Computed values

With ωB97M-V//ωB97X-D3(BJ), we obtain for Mn⁺ production from gas-phase MnS⁺ by loss of atomic sulfur (remark: not checked against measurements; spin-contaminated) a 0 K dissociation energy of 2.35 eV.
With PBEsol, we obtain for rutile TiO₂ with 1 Al_Ti and 1 H_i per 8-f.u. cell (most stable configuration found, (001)-oriented film, +2% in-plane biaxial strain, P1 symmetry) (remark: not checked against measurements) a softest optical mode frequency at Γ (25 atoms per cell, LO-TO splitting not included) of 48 cm⁻¹ and a highest optic-mode wavenumber at the Brillouin-zone centre (cell of 25 atoms, LO–TO splitting omitted) of 3337 cm⁻¹.
Calculations on interstitial As at the Σ13 (510)[001] symmetric tilt grain boundary in diamond-cubic Si (charge 0, one solute atom per 1.51 nm²) with HSE06 (remark: not checked against measurements) yield a segregation energy at the most stable site, relative to an interstitial site in bulk Si (negative = favorable segregation) of -2.26 eV.
With a collision-limit estimate on ωB97M-V//PBE0-D3(BJ), we obtain for the gas-phase reaction SnF4(PH3) → SnF4 + PH3 (remark: not checked against measurements) an upper limit of log10 k∞ (k∞ in s⁻¹) at 200 °C of 11.0, an upper limit of log10 k∞ (k∞ in s⁻¹) at 300 °C of 12.0 and an upper limit of log10 k∞ (k∞ in s⁻¹) at 400 °C of 12.7.
With r2SCAN+rVV10, we obtain for the reaction RuCpEt(CO)2 → Ru(C5H5)Et(CO)* + CO (RuCpEt(CO)2 = dicarbonyl(cyclopentadienyl)(ethyl)ruthenium) on amorphous WO3 with 4.1 OH per nm² (a model of tungsten's native oxide) (1.46 nm² cell) (remark: may be too low, as electrons probably enter the slab's coarsely sampled conduction band; one patch of a glass that a learned potential made) a dTS(Ru–O) of the bond formed in the reaction of 2.25 Å, a dTS(Ru–C) of the bond cleaved in the reaction of 2.27 Å and a lower bound on ν_imag of the transition state of 99 cm⁻¹.
With ωB97M-V//r2SCAN+rVV10, we obtain for the etch reaction ZrF4(s) + TMEDA(g) → ZrF4(TMEDA)(g) (TMEDA = tetramethylethylenediamine) of bulk ZrF4 [C2/c] (remark: only r2SCAN+rVV10 has a lab check's verdict) an overall ΔE per removed atom of 0.55 eV.
Calculations on sulfur-site phosphorus next to the hydrogen interstitial in 2H-molybdenum disulphide [P6₃/mmc, no. 194] (2H, expt. lattice, q = 0, defect point group C_3v) with r2SCAN yield a H–P bond length at the defect of 1.401 Å and a total spin magnetic moment of 0 Bohr magnetons.
With PBE0-D3(BJ)//ωB97X-D3(BJ), we obtain for the gas-phase dissociative ionization e⁻ + NiCp(OH) → NiCp + OH⁺ + 2 e⁻ (remark: not checked against measurements) a thermodynamic threshold (T = 0 K) of 16.97 eV.
With r2SCAN, we obtain for cubic BN (boron nitride) [F4̄3m, no. 216] (under (111)[1̄1̄2] shear, all other stress components relaxed) a min. B-N distance at max. stress (neighbors defined at zero strain) of 1.47 Å and a length of the longest original B–N bond at the stress maximum of 1.72 Å.
Calculations on an O atom (bonded to 2 Ga and 1 Zn; 1.50 Å from the defect) at interstitial H (charge +1; as a hydroxyl; nearest metals Zn at 2.5 Å, Zn at 2.5 Å, In at 2.5 Å, Ga at 2.8 Å and Ga at 2.8 Å) in a-In–Ga–Zn–O with cation ratio In:Ga:Zn = 4:2:3 with r2SCAN (remark: not checked against measurements; a learned potential made the glass; without the cell's charged background, about 0.2 eV higher per unit of positive charge; with the core hole its sign may differ) yield an initial-state contribution to the O 1s binding energy shift from the average over O atoms in the defect-free film of -0.08 eV and an initial-state oxygen 1s core-electron binding energy minus that of the same atom without the defect of 0.32 eV.
With B2GP-PLYP-D3(BJ)//ωB97X-D3(BJ), we obtain for dissociative electron ionisation of an isolated SF₃Br molecule giving neutral SF₃, Br⁺ and 2 outgoing electrons (remark: not checked against measurements) a thermodynamic threshold (T = 0 K) of 13.36 eV.
Calculations on Ru(EtCp)2 adsorbed on bare bixbyite In2O3(111) (coverage 0.56 × 10¹⁴ cm⁻², molecular state) with ωB97M-V//r2SCAN+rVV10 (remark: not checked against measurements) yield an energy of adsorption, negative when adsorption is favorable of -1.41 eV.
With HSE06 on r2SCAN geometries, we obtain for the P6₃mc phase of GaN with 2.08% of its gallium atoms replaced by zinc (9.2×10²⁰ cm⁻³) (neutral dopants on a regular lattice, r2SCAN cell of the dopant-free crystal, SOC off) (remark: not checked against measurements) a Fermi velocity relative to that of the undoped band, corrected for supercell zone folding of 0.97, a retained spectral weight (unfolded band, Fermi surface) of 78 %, a fraction of the band's weight on zinc at the Fermi surface of 4.4 % and a projected weight of the undoped band on the atom to be replaced, at the Fermi surface of 0.5 %.
Calculations on the dissociation of adsorbed RuCl₂(CO)₂ into adsorbed RuCl(CO)₂ and adsorbed Cl on the Ru/Si-terminated (110) surface of CsCl-type RuSi with optB88-vdW//rev-vdW-DF2 (remark: this method puts whole depositions too far uphill) yield a reaction energy with each species adsorbed separately of 0.22 eV.
Calculations on an O atom (bonded to 3 Ga at 1.85 to 1.95 Å) in Ga₂O₃ with an amorphous structure (non-defective cell, melt-quench realization 2) with HSE06 on r2SCAN geometries (remark: such values missed their lab check; a learned potential made the glass) yield a NQCC C_Q for ¹⁷O of 4.61 MHz.
With HSE06, we obtain for TaRhSi [Pnma] (r2SCAN structure, axes b < a < c) a ballistic-limit conductance per cross-sectional area, current crossing the (111) plane of 0.141 ×10¹⁵ S/m².
With RPBE, we obtain for CaAg [Cmcm] (remark: not checked against measurements) a ballistic-limit conductance per cross-sectional area, current crossing the (111) plane of 0.533 ×10¹⁵ S/m² and a ⟨G/A⟩ in the ballistic limit, averaged over all plane normals of 0.514 ×10¹⁵ S/m².
Calculations on the reaction 1/2 Cl2(g) → Cl(surface) on otherwise bare (101̄0) surface of β-Si₃N₄ with 3.0 Cl adatoms per nm² (1.32 nm^2 surface supercell) with r2SCAN+rVV10 (remark: not checked against measurements; a rebuilt layer, which a real surface needn't reach) yield a mean energy change of the reaction on going from zero to this coverage of -3.20 eV and a ΔEr averaged over the coverage interval starting at 1.5 nm⁻² and ending at this coverage of -3.02 eV.
Calculations on a Zn atom (bonded to 4 O; 3.74 Å from the defect) at an O vacancy holding one H (charge -1; as H on metal; the missing O was bonded to 1 Ga and 2 Zn; nearest metals Zn at 1.9 Å, Ga at 2.0 Å, Zn at 2.1 Å, Ga at 2.6 Å and Zn at 2.9 Å) in amorphous InGaZnO4 with r2SCAN (remark: not checked against measurements; a learned potential made the glass; metals trap two of the electrons, and in HSE06 such forms are almost never as stable as charge +1; includes a lasting rearrangement of the glass; without the cell's charged background, about 0.2 eV higher per unit of positive charge; with the core hole its sign may differ) yield an initial-state contribution to the Zn 1s binding energy shift from the average over Zn atoms in the defect-free film of 0.20 eV and an initial-state zinc 1s core-electron binding energy minus that of the same atom without the defect of 0.19 eV.
With r2SCAN+rVV10 with HSE06 band edges, we obtain for Ge on Hf's site in 1T-HfS2 [P-3m1] (remark: a charge may not be stable) a trap level Et − Ev (0/2+) of 0.04 eV, a trap depth Ec − Et (0/2+) of 1.82 eV, a trap level Et − Ev (-/0) of 1.11 eV, a trap depth Ec − Et (-/0) of 0.75 eV, a trap level Et − Ev (2-/-) of 1.18 eV and a trap depth Ec − Et (2-/-) of 0.68 eV.
Calculations on the reaction RuO3(OH)* + H2 → RuHO2(OH)2* on Cu2O(100) with 5.6 bridging OH per nm² (a model of copper's native oxide), carrying the product of O-H* + RuO4 → O-RuO3(OH)* (1.43 nm² cell, gas at 10 Pa) with transition-state theory on optB88-vdW//r2SCAN+rVV10 (remark: not checked against measurements; a spin crossing wasn't calculated; its electronic state is in doubt; the precursor's own reaction is doubtful; the product can fall back, so it assumes a further step that takes 1 s; with estimated vibrations) yield a lg(r_net / s⁻¹) per site, competing pathways excluded, T = 150 °C of -12.1, a lg(r_net / s⁻¹) per site, competing pathways excluded, T = 250 °C of -9.8, a lg(r_net / s⁻¹) per site, competing pathways excluded, T = 350 °C of -9.5 and a lg(r_net / s⁻¹) per site, competing pathways excluded, T = 450 °C of -9.5.
With r2SCAN-D4//PBE0-D3(BJ), we obtain for the gas-phase reaction Al(iPr-amd)Cl2 → Al(CH3)Cl2 + CH3CH(CH3)NCNCH(CH3)CH3 (iPr-amd: N,N'-diisopropylacetamidinate) (remark: not checked against measurements) a ΔH_rxn at 298 K of 276.4 kJ mol⁻¹.
Calculations on the GeClI₂⁺ + Cl dissociation pathway of isolated GeCl₂I₂⁺ with ωB97M-V//ωB97X-D3(BJ) (remark: not checked against measurements) yield a 0 K dissociation energy of 1.87 eV.
With r2SCAN, we obtain for a silicon monovacancy in orthorhombic ZrSi (zirconium monosilicide) [Cmcm, no. 63] (remark: this method missed its lab check on diffusion in compounds) an activation energy for migration along [100] of 3.90 eV, an Ea for diffusion ∥ a, including the formation energy, stoichiometric material at 300 °C of 6.18 eV, a migration energy along the c axis of 0.80 eV and a c-axis diffusion activation energy Q, E_f + Em, stoichiometric composition at 300 °C of 3.07 eV.
Calculations on the reaction TiCpCl2* → TiCl2* + (Cp)* on Si-terminated C54-TiSi2(111) with harmonic transition-state theory on rev-vdW-DF2 (remark: this method missed its lab check on barriers; the saddle is mainly another motion than the bond's breaking) yield a log10(kf/s⁻¹) at 200 °C of 2.5, a log10(kf/s⁻¹) at 300 °C of 4.4 and a log10(kf/s⁻¹) at 400 °C of 5.7.
Calculations on cubic HfSn [P2₁3, no. 198] (r2SCAN lattice parameters and atomic positions) with r2SCAN (remark: the lattice has imaginary phonons at 295 K in one or more functionals) yield an average carrier speed at the Fermi level of 3.49 ×10⁵ m/s.
Calculations on gaseous PtH⁺ (singlet, cation of: platinum monohydride) with ωB97X-D3(BJ) (remark: the ion may have a lower form) yield a q_Hirshfeld(Pt) of 0.91 e and a q_Hirshfeld(H) of 0.09 e.
With PW6B95-D3(BJ)//ωB97X-D3(BJ), we obtain for the pre-reaction complex of the gas-phase ligand exchange RhCl(CO)₂ + Al(C₂H₅)₃ → Rh(C₂H₅)(CO)₂ + Al(C₂H₅)₂Cl (total electron spin 0) (remark: not checked against measurements) an enthalpy relative to the separated reactants at 298 K of -141.6 kJ mol⁻¹.
With r2SCAN-D4//ωB97X-D3(BJ), we obtain for the product complex for the gas-phase abstraction reaction MoOCl₃ + SiH₃ → MoOCl₂ + SiH₃Cl (spin multiplicity 3) (remark: not checked against measurements) an enthalpy relative to the separated reactants at 298 K of -120.9 kJ mol⁻¹.
Calculations on the reaction CH2CCH* → CHCCH* + H* on Si-terminated CoSi2(111) with rev-vdW-DF2 (remark: this method missed its lab check) yield an activation energy (Ea) relative to the adsorbed reactant state of 1.34 eV.
Calculations on Al(CH₃)₂ClF* → Al(CH₃)ClF* + CH₃* on Al-terminated Al₃Ti(110) with harmonic transition-state theory on RPBE//rev-vdW-DF2 yield a log10(kf/s⁻¹) at 200 °C of -0.5, a log10(kf/s⁻¹) at 300 °C of 1.6, a log10(kf/s⁻¹) at 400 °C of 3.0 and a log10 of the reverse rate coefficient in s⁻¹ per surface site at 300 °C, for unit coverages of the reacting species of 1.7.
Calculations on the gas-phase silylation InCl3 + Si2H6 → In(SiH3)Cl2 + SiH3Cl with ωB97X-D3(BJ) yield a molar reaction entropy ΔrS at T = 298 K and p = 1 bar of 15.9 J/(mol K) and a ΔZPVE from reactants to products of 2.1 kJ mol⁻¹.